Computed values

fluorine-on-oxygen substitutional defect in InGaZnO4 (amorphous, 270 K/ps cooling), on a fourfold-coordinated O site with Zn (1.89, 1.95, 2.10 Å) and In (2.17 Å) neighbors in the pristine host / DD-PBE0 (remark: a learned potential made the glass; not checked against measurements; one site in one model) / ΔE_rxn of O vacancy filling (½F2 reference, charge 0 → +1, EF = EC, negative when favored): -3.46 eV / ΔE_rxn of O vacancy filling (½F2 reference, charge +2 → +1, EF = EC, negative when favored): -4.84 eV
Ruddlesden-Popper Sr2TiO4 supercell (4 f.u.) in which Hf replaces 1 of the Ti atoms, SG P4/m, σij = 0 / r2SCAN+rVV10 (remark: not checked against measurements) / average length of the bonds to strontium: 2.668 Å / d_min of Sr bonds: 2.441 Å / effective number of neighbours coordinating strontium: 8.3 / largest Sr displacement magnitude u_max from ideal positions: 0.11 Å / average length of the bonds to hafnium: 2.048 Å / d_min of Hf bonds: 2.028 Å